First-principles data

GaAl2PBi2 (Imm2, #44) by GGA-PBEsol → density 5.766 g/cm³, mean distance to the nearest neighbour 2.498 Å, lattice constant a 4.270 Å, lattice constant b 12.80 Å, lattice constant c 6.033 Å, mean distance from the Bi site to its 4 nearest neighbours 2.724 Å
Zn6S3Se2Te (P3m1) by r2SCAN meta-GGA → density 4.855 g/cm³, mean distance to the nearest neighbour 2.389 Å, lattice constant a 3.959 Å, lattice constant c 19.50 Å, mean distance from the Zn site to its 4 nearest neighbours 2.432 Å
BaCaPF (P4/nmm) by HSE06 hybrid DFT → density 3.637 g/cm³, mean distance to the nearest neighbour 2.760 Å, lattice constant a 4.664 Å, lattice constant c 9.545 Å, mean distance from the P site to its 4 nearest neighbours 2.840 Å
NiGe2 (Fm-3m) by r2SCAN meta-GGA → density 7.393 g/cm³, mean distance to the nearest neighbour 2.460 Å, lattice constant a 5.680 Å, mean distance from the Ge site to its 4 nearest neighbours 2.460 Å
strontium zirconium iron oxide (Sr2ZrFeO6) (Fm-3m, #225) by r2SCAN meta-GGA → density 5.494 g/cm³, mean distance to the nearest neighbour 2.115 Å, lattice constant a 7.967 Å, mean distance from the Sr site to its 12 nearest neighbours 2.818 Å
cadmium zinc selenide (CdZn5Se6) (P-4m2, #115) by r2SCAN meta-GGA → density 5.338 g/cm³, mean distance to the nearest neighbour 2.473 Å, lattice constant a 4.049 Å, lattice constant c 17.32 Å, mean distance from the Se site to its 4 nearest neighbours 2.488 Å
boron monosulfide (Fmm2, #42) by HSE06+D3 → density 2.603 g/cm³, mean distance to the nearest neighbour 1.827 Å, lattice constant a 3.015 Å, lattice constant b 13.90 Å, lattice constant c 5.218 Å, mean distance from the S site to its 3 nearest neighbours 1.930 Å
YMgNO (P4/mmm, #123) by HSE06 hybrid DFT → density 4.732 g/cm³, mean distance to the nearest neighbour 2.249 Å, lattice constant a 3.343 Å, lattice constant c 4.498 Å, mean distance from the Mg site to its 6 nearest neighbours 2.325 Å
lead metavanadate (C2/m, #12) by GGA-PBEsol → density 4.768 g/cm³, mean distance to the nearest neighbour 1.797 Å, lattice constant a 10.70 Å, lattice constant b 3.660 Å, lattice constant c 7.359 Å, β of the conventional cell 101.8 °; vs experiment: PbV2O6 (Pnma): density 5.88 g/cm³
cadmium zinc oxide (Cd3ZnO4) (P-43m, #215), (110) biaxial strain, ε = +1% by HSE06 hybrid DFT → density 6.359 g/cm³, mean distance to the nearest neighbour 2.076 Å, shortest distance from O to its first shell of neighbours 2.002 Å, longest distance from O to its first shell of neighbours 2.201 Å, strain normal to the (110) plane -1.118 %
cadmium selenide (R3m, #160) by r2SCAN meta-GGA → density 5.506 g/cm³, mean distance to the nearest neighbour 2.655 Å, lattice constant a 4.340 Å, lattice constant c 53.09 Å, mean distance from the Se site to its 4 nearest neighbours 2.656 Å; vs experiment: CdSe (cadmoselite, P63mc): density 5.6738 g/cm³ (X-ray density)
BaLaZn3In (P3m1) by r2SCAN meta-GGA → density 5.977 g/cm³, mean distance to the nearest neighbour 2.979 Å, lattice constant a 4.798 Å, lattice constant c 8.182 Å, mean distance from Zn to its 7 nearest neighbours 3.006 Å, mean distance from In to its 7 nearest neighbours 3.070 Å
barium strontium magnesium telluride (BaSr2MgTe4) (P2/m, #10) by r2SCAN meta-GGA → density 4.798 g/cm³, mean distance to the nearest neighbour 3.256 Å, lattice constant a 8.147 Å, lattice constant b 4.686 Å, lattice constant c 8.150 Å, β of the conventional cell 109.5 °
Sr-Zn-Bi compound Sr2ZnBi2 (Cmc21, #36) by HSE06 hybrid DFT → density 6.398 g/cm³, mean distance to the nearest neighbour 3.063 Å, lattice constant a 4.781 Å, lattice constant b 17.84 Å, lattice constant c 8.014 Å, mean distance from Zn to its 4 nearest neighbours 2.905 Å
Cu2AuSbSe4 (I-42m) by r2SCAN meta-GGA → density 6.597 g/cm³, mean distance to the nearest neighbour 2.453 Å, lattice constant a 5.805 Å, mean distance from Cu to its 4 nearest neighbours 2.405 Å, mean distance from Au to its 4 nearest neighbours 2.593 Å
Ba2STe (R3m, #160) by HSE06 hybrid DFT → density 4.761 g/cm³, mean distance to the nearest neighbour 3.300 Å, lattice constant a 4.646 Å, lattice constant c 24.31 Å, shortest distance from Ba to another atom 3.233 Å
chalcopyrite ZnGeAs2 (I-42d) by r2SCAN meta-GGA → density 5.297 g/cm³, mean distance to the nearest neighbour 2.446 Å, lattice constant a 5.675 Å, lattice constant c 11.21 Å, mean distance from the As site to its 4 nearest neighbours 2.447 Å; vs experiment: density 5.32 g/cm³ (chalcopyrite), a = 5.672, c = 11.153 Å (chalcopyrite, 298 K)
spinel cadmium indate, uniaxial strain ε = -0.5% along [001] by HSE06 hybrid DFT → density 6.957 g/cm³, mean distance to the nearest neighbour 2.181 Å, shortest distance from Cd to its first shell of neighbours 2.200 Å, longest distance from Cd to its first shell of neighbours 2.200 Å, mean transverse strain 0.197 %; vs experiment: unstrained CdIn2O4 (spinel, Fd-3m): density 6.92 g/cm³ (powder)
BiSbSSe2 (Cm) by r2SCAN+D3(BJ) → density 6.339 g/cm³, mean distance to the nearest neighbour 2.750 Å, lattice constant a 19.34 Å, lattice constant b 4.027 Å, lattice constant c 7.052 Å, β of the conventional cell 96.66 °
zirconium titanium selenide (ZrTiSe4) (P2/m, #10) by rVV10 → density 5.200 g/cm³, mean distance to the nearest neighbour 2.627 Å, lattice constant a 6.102 Å, lattice constant b 3.708 Å, lattice constant c 6.422 Å, β of the conventional cell 90.07 °
Mo2VSiC4 (P3m1, #156) by r2SCAN meta-GGA → density 5.588 g/cm³, mean distance to the nearest neighbour 1.958 Å, lattice constant a 3.311 Å, lattice constant c 9.984 Å, mean distance from the V site to its 4 nearest neighbours 1.974 Å
Ag-Cu-Al compound AgCuAl2 (Cm, #8) by GGA-PBEsol → density 6.348 g/cm³, mean distance to the nearest neighbour 2.628 Å, lattice constant a 9.038 Å, lattice constant b 2.900 Å, lattice constant c 4.558 Å, β of the conventional cell 99.18 °
rubidium strontium iridium hydride (RbSrIrH6) (F-43m, #216) by r2SCAN meta-GGA → density 4.962 g/cm³, mean distance to the nearest neighbour 1.930 Å, lattice constant a 7.921 Å, mean distance from the Rb site to its 12 nearest neighbours 2.817 Å
TiMoSi (P4/nmm) by r2SCAN meta-GGA → density 6.168 g/cm³, mean distance to the nearest neighbour 2.565 Å, lattice constant a 3.644 Å, lattice constant c 6.972 Å, mean distance from the Mo site to its 8 nearest neighbours 2.613 Å
B20 cobalt monosilicide (P213, #198), uniaxial strain ε = +2.4% along [110] by r2SCAN meta-GGA → density 6.788 g/cm³, mean distance to the nearest neighbour 2.293 Å, shortest distance from Si to its first shell of neighbours 2.282 Å, longest distance from Si to its first shell of neighbours 2.772 Å, mean transverse strain -0.623 %; vs experiment: unstrained CoSi (FeSi type, P213): density 6.592 g/cm³ (X-ray)
Sc2CAs (P63/mmc, #194) by r2SCAN meta-GGA → density 4.508 g/cm³, mean distance to the nearest neighbour 2.440 Å, lattice constant a 3.385 Å, lattice constant c 13.13 Å, mean distance from the Sc site to its 3 nearest neighbours 2.308 Å
LiO4Cl (I-42m, #121) by r2SCAN meta-GGA → density 2.561 g/cm³, mean distance to the nearest neighbour 1.544 Å, lattice constant a 4.300 Å, lattice constant c 7.460 Å, mean distance from the Li site to its 8 nearest neighbours 2.541 Å; vs experiment: LiO4Cl (orthorhombic, Pnma): density 2.428 g/cm³
rubidium scandium telluride (RbScTe2) (P-3m1, #164) by r2SCAN meta-GGA → density 4.617 g/cm³, mean distance to the nearest neighbour 3.144 Å, lattice constant a 4.319 Å, lattice constant c 8.585 Å, mean distance from the Rb site to its 6 nearest neighbours 3.654 Å
Mg2HgZn2Se5 (R3m) by r2SCAN meta-GGA → density 5.054 g/cm³, mean distance to the nearest neighbour 2.520 Å, lattice constant a 4.152 Å, lattice constant c 51.17 Å, mean distance from the Se site to its 4 nearest neighbours 2.550 Å
zinc mercury sulfide (ZnHg2S3) (Cc, #9) by r2SCAN meta-GGA → density 6.597 g/cm³, mean distance to the nearest neighbour 2.410 Å, lattice constant a 7.012 Å, lattice constant b 12.23 Å, lattice constant c 6.988 Å, β of the conventional cell 109.0 °
ruthenium silicide (RuSi2) (P4/mmm, #123) by r2SCAN meta-GGA → density 6.104 g/cm³, mean distance to the nearest neighbour 2.375 Å, lattice constant a 2.860 Å, lattice constant c 5.229 Å, mean distance from the Ru site to its 8 nearest neighbours 2.492 Å
Ba-Al-Zn compound Ba3Al2Zn (P4/mmm, #123) by r2SCAN meta-GGA → density 4.161 g/cm³, mean distance to the nearest neighbour 3.576 Å, lattice constant a 4.126 Å, lattice constant c 12.46 Å, mean distance from the Al site to its 14 nearest neighbours 3.818 Å